First-principles data

HSE06 with spin–orbit coupling gives conduction-band electrons in tetragonal Zn3MgTe4 (I-42m) a Seebeck coefficient at 900 K (doping 1e+18 per cm³) of -433 μV/K, a Seebeck coefficient at 900 K (doping 1e+19 per cm³) of -252 μV/K and a Seebeck coefficient at 900 K (doping 1e+20 per cm³) of -146 μV/K.
HSE06 with spin–orbit coupling gives conduction-band electrons in orthorhombic VAgCaO4 (Pnma) a Seebeck coefficient at 900 K (doping 1e+18 per cm³) of -729 μV/K, a Seebeck coefficient at 900 K (doping 1e+19 per cm³) of -531 μV/K, a Seebeck coefficient at 900 K (doping 1e+20 per cm³) of -334 μV/K and a Seebeck coefficient at 900 K (doping 1e+21 per cm³) of -150 μV/K.
HSE06 with spin–orbit coupling predicts that electrons in AgTiO(AsO4) (C2/c) has a Seebeck coefficient at 900 K (doping 1e+18 per cm³) of -744 μV/K, a Seebeck coefficient at 900 K (doping 1e+19 per cm³) of -546 μV/K, a Seebeck coefficient at 900 K (doping 1e+20 per cm³) of -350 μV/K and a Seebeck coefficient at 900 K (doping 1e+21 per cm³) of -172 μV/K.
r²SCAN with spin–orbit coupling predicts that p-type transport in monoclinic Al2Cu2TeSe3 (C2) has a Seebeck coefficient at 900 K (doping 1e+18 per cm³) of 738 μV/K, a Seebeck coefficient at 900 K (doping 1e+19 per cm³) of 542 μV/K, a Seebeck coefficient at 900 K (doping 1e+20 per cm³) of 349 μV/K and a Seebeck coefficient at 900 K (doping 1e+21 per cm³) of 181 μV/K.
HSE06 with spin–orbit coupling predicts that electrons in Mg3ZnO4 (P4/mmm) has a Seebeck coefficient at 900 K (doping 1e+18 per cm³) of -499 μV/K, a Seebeck coefficient at 900 K (doping 1e+19 per cm³) of -303 μV/K and a Seebeck coefficient at 900 K (doping 1e+20 per cm³) of -128 μV/K.
HSE06 with spin–orbit coupling predicts that conduction-band electrons in rhombohedral Ge2SeS (R3m) has a Seebeck coefficient at 900 K (doping 1e+18 per cm³) of -197 μV/K, a Seebeck coefficient at 900 K (doping 1e+19 per cm³) of -429 μV/K, a Seebeck coefficient at 900 K (doping 1e+20 per cm³) of -271 μV/K and a Seebeck coefficient at 900 K (doping 1e+21 per cm³) of -104 μV/K.
r²SCAN with spin–orbit coupling predicts that electrons in Ge3Te2Se (P3m1) (remark: The undoped crystal's own electrons and holes change the coefficient by 10 μV/K or more up to 10¹⁸ per cm³ at 600 K and up to 10¹⁹ at 900 K, and the second set's often at heavier doping and lower temperature too. Those values hang on the gap, and on giving electrons and holes the same relaxation time. r2SCAN usually makes a gap too narrow. HSE06 gives these bands a gap of 0.57 eV) has a Seebeck coefficient at 900 K (doping 1e+18 per cm³) of -134 μV/K, a Seebeck coefficient at 900 K (doping 1e+19 per cm³) of -308 μV/K, a Seebeck coefficient at 900 K (doping 1e+20 per cm³) of -272 μV/K and a Seebeck coefficient at 900 K (doping 1e+21 per cm³) of -153 μV/K.
r²SCAN with spin–orbit coupling predicts that p-type transport in orthorhombic Ag2GeTe2S (Cmc2_1) (remark: The undoped crystal's own electrons and holes change the coefficient by 10 μV/K or more up to 10¹⁸ per cm³ at 300 K, up to 10¹⁹ at 600 K and up to 10²⁰ at 900 K, and the second set's often at heavier doping and lower temperature too. Those values, of which some even have their sign reversed, hang on the gap, and on giving electrons and holes the same relaxation time. r2SCAN usually makes a gap too narrow. HSE06 gives these bands a gap of 0.62 eV) has a Seebeck coefficient at 900 K (doping 1e+18 per cm³) of -50 μV/K, a Seebeck coefficient at 900 K (doping 1e+19 per cm³) of 3 μV/K, a Seebeck coefficient at 900 K (doping 1e+20 per cm³) of 236 μV/K and a Seebeck coefficient at 900 K (doping 1e+21 per cm³) of 123 μV/K.